DFT results

Rh(MeCp)(chd) adsorbed on Rh(211) precovered with 7.9 NH per nm², 1.78 nm² cell, chd: 1,3-cyclohexadiene | r2SCAN+rVV10//rev-vdW-DF2 (remark: the slab's lower magnetic state isn't used; a rough estimate, and no saddle) | energy to press the molecule through the layer, relative to the gas -0.07 eV
L12 Al₃Sc Σ5 (310)[001] symmetric tilt boundary with Ni replacing Sc, 0.95 solute atoms per nm² | PBEsol (remark: not checked against measurements) | segregation energy from the same sort of site in bulk Al3Sc (negative if bound) (most stable site) -1.09 eV
gallium arsenide, cobalt on the gallium site, charge -1, spin 3/2, about Td symmetry, nucleus: Ga with 4 As at 2.45 to 2.46 Å, 6.94 Å from the atom with the most spin, mean of 12 alike | r2SCAN on HSE06 geometries (remark: the isotropic part lacks core polarization; in a test radical the isotropic part was over 25% off the all-electron value) | isotropic ⁶⁹Ga hyperfine coupling a -0.79 MHz | axial ⁶⁹Ga hyperfine coupling b (A∥ = a + 2b) 0.06 MHz
monoclinic zirconia [P2₁/c], titanium-vacancy pair (Ti_Zr–Vac_O), in its lowest form at each charge | HSE06 (remark: the supercell may bias an open shell's anisotropy; not checked against measurements) | transition level above the valence band top at a hydrostatic volume change of -1.5% (+1/0) 4.191 eV | transition level above the valence band top at a hydrostatic volume change of +1.5% (+1/0) 4.213 eV | transition level above the valence band top at -2% biaxial strain in the (001) plane (+1/0) 4.322 eV | transition level above the valence band top at +2% biaxial strain in the (001) plane (+1/0) 4.137 eV | transition level above the valence band top at -1% strain under uniaxial stress along [100] (+1/0) 4.219 eV | transition level above the valence band top at +1% strain under uniaxial stress along [100] (+1/0) 4.173 eV
corundum (alumina), carbon-yttrium pair (C_O–Y_Al), charge +1, spin 1/2, about C1 symmetry, nucleus: O with 4 Al at 1.84 to 1.99 Å, 2.49 Å from the atom with the most spin | HSE06 (remark: a lower, rearranged state exists) | net p spin on the atom (in its PAW sphere) 0.048 electrons
HfF4(100), ligand transfer F* + SiI4 → I* + SiFI3, which hands I to a top Hf atom (originally bonded to 6 F), 1.52 nm² cell | r2SCAN+rVV10 (remark: this method missed its lab check on barriers) | activation barrier (from the adsorbed state) 0.88 eV | transition-state energy (relative to the separated reactants) 0.18 eV | reverse barrier (from the adsorbed products) 0.87 eV
gallium nitride, aluminum-zinc pair (Al_Ga–Zn_Ga), charge 0, spin 1/2, about C1 symmetry, nucleus: Ga with 4 N at 1.93 to 1.96 Å, 1.95 Å from the atom with the most spin, the highest in isotropic coupling's size of 3 such | HSE06 (remark: the isotropic part lacks core polarization) | principal ⁶⁹Ga hyperfine value (smallest in size) -86.9 MHz | principal ⁶⁹Ga hyperfine value (middle in size) -91.2 MHz | principal ⁶⁹Ga hyperfine value (largest in size) -91.6 MHz
a-Ga-Zn-O (cation ratio Ga:Zn = 1:1), O atom (bonded to 2 Ga and 1 Zn at 1.85 to 2.07 Å), defect-free, quenched sample 3 | r2SCAN (remark: such values missed their lab check; a learned potential made the glass) | quadrupole coupling C_Q of ¹⁷O 4.69 MHz | field-gradient asymmetry η 0.69
amorphous In-Ga-Zn oxide (In:Ga:Zn = 3:2:1), O atom (bonded to 2 In and 1 Ga; 3.20 Å from the defect) at an O vacancy (charge +2; the missing O was bonded to 4 In; nearest metals In at 2.4 Å, In at 2.4 Å, In at 2.6 Å, In at 2.7 Å and Ga at 3.3 Å) | r2SCAN (remark: such values missed their lab check; a learned potential made the glass; includes a lasting rearrangement of the glass) | quadrupole coupling C_Q of ¹⁷O 5.82 MHz | field-gradient asymmetry η 0.62
interstitial O near the interface of amorphous SiO2 on amorphous InGaZnO4, 4.7 Å into the amorphous InGaZnO4 from interface 1, bonded to 1 In + 1 O + 1 Zn at charge +2, bonded to 1 Ga + 1 In + 1 Zn at charge -2, Fermi level at the VBM of amorphous InGaZnO4, against O2 molecules | HISS (remark: one site in one model; not checked against measurements) | formation energy (charge 0) 0.98 eV
hydroxylated MgO (111) surface carrying 13.1 bridging OH per square nanometre, reaction OH* + CF3COOH → O2CCF3* + H2O (surface group's replacement), 0.91 nm² cell | rev-vdW-DF2//r2SCAN+rVV10 (remark: not checked against measurements; a barrierless path may exist; a higher saddle may lie on the way; a lower path may exist; the saddle covers only a later part of the step; the saddle covers only part of the step; the saddle may be that of another motion) | reverse barrier (largest rise from a minimum to a saddle) 0.89 eV
tin interstitial in amorphous Ni₅₅W₄₅, relaxed from the largest voids, mean over sites | PBEsol on r2SCAN geometries (remark: not checked against measurements; a learned potential made the glass) | solution energy (against bulk Sn) 0.41 eV
CH₂ on Mo(110) in the presence of preadsorbed acac (2.3 ligands/nm²), 1.75 nm² cell, acac: acetylacetonate | optB88-vdW//rev-vdW-DF2 (remark: the same calculation in rev-vdW-DF2 missed its lab check on clean surfaces; the layer rearranges into a lower form than its reference; the clean surface's cell may differ in width) | change in adsorption energy from the clean surface (positive if weaker) 0.25 eV
reaction Al(N(CH3)2)(Me-amd)* → Al(Me-amd)* + N(CH3)2* on Al/Cu-terminated η2-CuAl(001) (axes b < c < a), Me-amd: N,N'-dimethylacetamidinate | optB88-vdW//rev-vdW-DF2 (remark: this method puts whole depositions too far uphill) | reaction energy (each species adsorbed separately) 0.37 eV
In-site-doped In₂O₃ (Ia-3) with [Nb]/([Nb] + [In]) = 1.56% (4.8×10²⁰ cm⁻³), periodic array of neutral dopants, site beside 6 O, at the undoped r2SCAN lattice, site symmetry 2, no spin-orbit coupling | r2SCAN (remark: not checked against measurements) | shift of the valence band edge on doping (aligned at the host's cores) -0.035 eV | spectral weight kept by the valence band edge 92 % | share of the valence band edge on Nb 0.0 % | shift of the conduction band edge on doping (aligned at the host's cores) -0.004 eV | spectral weight kept by the conduction band edge 99 % | share of the conduction band edge on Nb 0.3 %
m-hafnium oxide, titanium-nitrogen pair (Ti_Hf–Nᵢ), charge 0, spin 1/2, about C1 symmetry, nucleus: O with 3 Hf at 2.05 to 2.09 Å, 3.17 Å from the atom with the most spin | r2SCAN on HSE06 geometries (remark: this charge is never the stable one; in a test radical the isotropic part was over 25% off the all-electron value) | isotropic ¹⁷O hyperfine coupling a -10.0 MHz | axial ¹⁷O hyperfine coupling b (A∥ = a + 2b) -5.39 MHz